Computed values

HSE06 predicts that a neutral Ga interstitial in In6GaN2As5 (R3m) (42-atom cell, from the pure elements) (remark: doubtful: it includes the strain energy of another functional's geometry) has a formation enthalpy of -0.23 eV.
PET-MAD-S 1.6 (machine-learned potential) gives neutral Si on the Sn site (Si(Sn)) in GeSi₃C₃Sn (No. 5) (32-atom cell, chemical potentials of the pure elements) a formation enthalpy of -1.08 eV.
MACE-MPA-0 (machine-learned potential) gives a neutral Zn-site vacancy (V(Zn)) (7-fold site) in ordered SrMg₀.₂₅Zn₀.₇₅ (No. 25) (32-atom cell, chemical potentials of the pure elements) (remark: doubtful: it relaxed to a cell whose proportions differ from the given one's by over 8%) a formation enthalpy of 0.72 eV.
r²SCAN gives a neutral Nb vacancy (site 2 of 3) in TiNbO4 (Cm) (36-atom cell, from the pure elements) a formation enthalpy of 2.29 eV.
r²SCAN+rVV10 predicts that a neutral Cu vacancy (site 1 of 5) in NiCu15 (P-6m2) (48-atom cell, Cu-rich) has a formation enthalpy of 1.25 eV.
TM gives a neutral P-site vacancy (V(P)) in KNa₂Cu₃P₂ (No. 166) (32-atom cell, chemical potentials of the pure elements) (remark: doubtful: it includes the strain energy of another functional's geometry) a formation enthalpy of 3.13 eV.
r²SCAN+SOC predicts that a neutral Ir-site vacancy (V(Ir)) (site 4 of 4) in ZrTa₂Ir₉ (No. 123) (24-atom cell, chemical potentials of the pure elements) has a formation enthalpy of 3.08 eV.
GAM gives a neutral Pb-site vacancy (V(Pb)) (site 1 of 3) in Pb₄Sn₄Se₃Te₅ (No. 8) (32-atom cell, chemical potentials of the pure elements) (remark: doubtful: it includes the strain energy of another functional's geometry) a formation enthalpy of 0.86 eV.
SG4 predicts that a neutral B-site vacancy (V(B)) in LaOs₂B₂ (No. 70) (30-atom cell, chemical potentials of the pure elements) (remark: doubtful: it includes the strain energy of another functional's geometry) has a formation enthalpy of 3.31 eV.
HSE06 gives a neutral N-site vacancy (V(N)) in ScCoBN (No. 129) (32-atom cell, chemical potentials of the pure elements) (remark: doubtful: it includes the strain energy of another functional's geometry) a formation enthalpy of 3.24 eV.
HSE06 gives a neutral Ga-on-As antisite in Ga4NP2As (P3m1) (32-atom cell, from the pure elements) (remark: doubtful: it includes the strain energy of another functional's geometry) a formation enthalpy of 1.76 eV.
r²SCAN predicts that neutral Nb on the Rh site (Nb(Rh)) (site 4 of 4) in ScNb₂Rh₉ (No. 123) (48-atom cell, chemical potentials of the pure elements) has a formation enthalpy of 0.47 eV.
HSE06 predicts that neutral Y on the Ag site (Y(Ag)) in SrY₂Ag₂Al₇ (No. 12) (36-atom cell, chemical potentials of the pure elements) (remark: doubtful: it includes the strain energy of another functional's geometry) has a formation enthalpy of 1.34 eV.
PBEsol gives neutral Al on the Ru site (Al(Ru)) in RuCoAl (No. 216) (24-atom cell, chemical potentials of the pure elements) a formation enthalpy of 0.21 eV.
PBEsol predicts that neutral Hf on the Co site (Hf(Co)) (site 2 of 3) in Hf₃FeCo₂ (No. 164) (36-atom cell, chemical potentials of the pure elements) has a formation enthalpy of 2.50 eV.
r²SCAN gives a neutral Cu-site vacancy (V(Cu)) in Cu₂Cr₃SbS₈ (No. 166) (28-atom cell, chemical potentials of the pure elements) a formation enthalpy of 1.34 eV.
r²SCAN predicts that neutral Ar in an interstitial position (Arᵢ) in BaPt₄Pd₈ (No. 12) (26-atom cell, chemical potentials of the pure elements) has a formation enthalpy of 4.16 eV.
HSE06 predicts that a neutral Ga-site vacancy (V(Ga)) (next to 1 Ga, 1 Ir and 7 Sc) in Sc₃IrGa₃ (No. 12) (42-atom cell, chemical potentials of the pure elements) (remark: doubtful: it includes the strain energy of another functional's geometry) has a formation enthalpy of 1.40 eV.
HSE06 gives a neutral Ga-site vacancy (V(Ga)) (site 2 of 3) in In₂Ga₅As₂Sb₅ (No. 44) (28-atom cell, chemical potentials of the pure elements) (remark: doubtful: it includes the strain energy of another functional's geometry) a formation enthalpy of 3.43 eV.
PBEsol predicts that a neutral C vacancy (site 1 of 2) in TaNb2CN2 (P3m1) (48-atom cell, from the pure elements) has a formation enthalpy of 1.70 eV.
PBEsol predicts that a neutral As vacancy in Hf6GeAs2 (P31m) (27-atom cell, from the pure elements) has a formation enthalpy of 4.10 eV.
r²SCAN+D3(BJ)-ATM+SOC predicts that neutral Nb on the Ta site (Nb(Ta)) (site 1 of 2) in ordered Ta₀.₃₇₅Nb₀.₆₂₅P (No. 1) (32-atom cell, chemical potentials of the pure elements) (remark: doubtful: it includes the strain energy of another functional's geometry) has a formation enthalpy of -0.17 eV.
r²SCAN-L predicts that a neutral Mg-site vacancy (V(Mg)) in Mg₂RhSi (No. 194) (32-atom cell, chemical potentials of the pure elements) (remark: doubtful: it includes the strain energy of another functional's geometry) has a formation enthalpy of 0.93 eV.
HSE06 gives a neutral Ti-site vacancy (V(Ti)) in ordered Zr₀.₇₅Ti₀.₂₅As (No. 156) (32-atom cell, chemical potentials of the pure elements) (remark: doubtful: it includes the strain energy of another functional's geometry) a formation enthalpy of 2.43 eV.
PET-OMat-S (machine-learned potential) predicts that neutral interstitial K (Kᵢ) in CsK₂Cu₃Sb₂ (No. 166) (32-atom cell, chemical potentials of the pure elements) has a formation enthalpy of 0.61 eV.
MACE-MPA-0 (machine-learned potential) predicts that a neutral Fe-site vacancy (V(Fe)) (site 3 of 6) in MnFe₁₄Co (No. 65) (32-atom cell, chemical potentials of the pure elements) has a formation enthalpy of 2.02 eV.
optB88-vdW gives neutral interstitial Te (Teᵢ) in WMoS₂Te₂ (No. 164) (48-atom cell, chemical potentials of the pure elements) (remark: doubtful: it includes the strain energy of another functional's geometry) a formation enthalpy of 2.84 eV.
MS0 gives neutral interstitial W (Wᵢ) in WTi₂SnS₈ (No. 12) (36-atom cell, chemical potentials of the pure elements) (remark: doubtful: it includes the strain energy of another functional's geometry) a formation enthalpy of 1.51 eV.
PET-OMat-S (machine-learned potential) gives neutral W on the S site (W(S)) (site 1 of 5) in WMo₂S₅Te (No. 156) (63-atom cell, chemical potentials of the pure elements) (remark: doubtful: it includes the strain energy of another functional's geometry) a formation enthalpy of 5.56 eV.
LDA gives a neutral Al-site vacancy (V(Al)) (site 1 of 2) in Ga₄Al₃Sb₇ (No. 1) (28-atom cell, chemical potentials of the pure elements) (remark: doubtful: it includes the strain energy of another functional's geometry) a formation enthalpy of 2.47 eV.
PET-MAD-S 1.6 (machine-learned potential) gives a neutral Ti-site vacancy (V(Ti)) in TiWMo₂Si₈ (No. 123) (48-atom cell, chemical potentials of the pure elements) a formation enthalpy of 4.37 eV.
PET-OMAD-S (machine-learned potential) gives neutral interstitial Al (Alᵢ) in Sr₂Zn₇Al (No. 115) (30-atom cell, chemical potentials of the pure elements) a formation enthalpy of 1.10 eV.